First-principles data

Si₂COS [Cc], uniaxial [010] strain of -2.4%, laterally clamped / WC / hole conductivity effective mass (directional harmonic mean) 1.162 m_e
InAlAsSb [Ima2], Cm order / PBEsol / formation enthalpy -0.16 eV/atom
SiO₂ [Pna2₁], applied [100]–[010] shear of +0.75% / PBE (remark: doubtful) / hole conductivity effective mass (directional harmonic mean) 2.333 m_e
K4Mn2Pt7 [C2/m] / PBE / formation enthalpy -0.01 eV/atom
PdAuAgIn [F-43m], +1.5% equibiaxial strain in (111), other strain components zero / LDA (VWN) / DOS near EF (about ±0.2 eV) 0.324 states/eV per atom / Fermi velocity averaged over the Fermi surface 11.47 10⁵ m/s
cubic SrTiO3 [Pm-3m], -1.6% biaxial strain in the (001) plane / PET-OMat-S (machine-learned potential) / strain energy Es 7.178 meV per atom / average in-plane stress (tensile positive) -6.026 GPa
L11 PtPd [R-3m], -1% isotropic strain within the (0001) plane / MS2 / average volume per atom 14.6 A^3/atom
TiCrCl₆, isolated sheet / HSE06 / theoretical energy band gap 2.02 eV
Al4SbN3 [Cm], on the lattice of Al4AsN3 / r2SCAN+D4 / DOS near EF (about ±0.2 eV) 0.133 states/eV per atom
VPO₅ [C2/m], applied [010]–[100] shear of +3% / GLLB-SC / theoretical energy band gap 3.27 eV
2H-WSe₂ / LDA / lowest Γ-point phonon frequency excluding acoustic modes (imaginary reported as negative) 25.86 cm-1
ordered Sc₀.₅In₀.₅N [R-3m] / PBEsol / conduction-band effective mass 0.69 m_e
PtCo₃Ge₂Si₂ [Pm], -2% uniaxial strain parallel to [001] / PBEsol / average volume per atom 12.8 A^3/atom
La2CdVO6 [P21/c] / r2SCAN / maximum local spin moment 0.970 μB
CsCl-type AgLa [Pm-3m] / PBE / density 7.279 g cm⁻³ / average nearest-neighbor distance ⟨dNN⟩ 3.319 Å / a 3.833 Å / ⟨d⟩ from the La site to its 8 NNs 3.319 Å [experimental value: a = 3.79 Å (CsCl type)]
ordered Hf₀.₂₅Zr₀.₇₅O₂ [I-42m] / PET-MAD-S 1.6 (machine-learned potential) / average volume per atom 11.3 A^3/atom
GaAlNAs [P3m1], -3% isotropic strain within the (0001) plane / PBEsol / a 3.415 Å / c 6.095 Å / density 5.008 g cm⁻³ / average nearest-neighbor distance ⟨dNN⟩ 2.069 Å / minimum first-shell coordination distance d_min of As 2.310 Å / longest As bond length in the first coordination shell 2.481 Å
Co₃Ni₂Ag [P-3m1], fixed Co₃Ni₂Cu cell / PBE / average nearest-neighbor distance ⟨dNN⟩ 2.428 Å / ⟨d⟩ from the Ag site to its 12 NNs 2.586 Å
SrAl₂TiO₆ [P4/mmm] / rigid-ion Morse (force field) (remark: without LO-TO splitting) / top zone-centre optical mode 858 cm-1
Cs₂CuBiF₆ [P4/mmm] / PBEsol / density 5.452 g cm⁻³ / average nearest-neighbor distance ⟨dNN⟩ 2.375 Å / a 4.464 Å / c 9.970 Å / ⟨d⟩ from the Cs site to its 4 NNs 2.958 Å
VO2 [I4/m] / PBE / formation enthalpy -2.26 eV/atom [experimental value: V2O4 (P21/c): formation enthalpy = -342 kcal/mol (298 K)]
In₅AlP₄As₂ [P3m1] / LDA / conduction-band effective mass 0.04 m_e
Pd₃Ge [Pm-3m] / revTPSS (remark: doubtful: it includes the strain energy of another functional's geometry) / formation enthalpy -0.43 eV/atom
Gd₂TiN₃ [Immm], -2% isotropic strain within the (100) plane / PBEsol / a 3.302 Å / b lattice parameter 4.622 Å / c 9.799 Å / density 8.981 g cm⁻³ / average nearest-neighbor distance ⟨dNN⟩ 2.248 Å / minimum first-shell coordination distance d_min of Ti 2.179 Å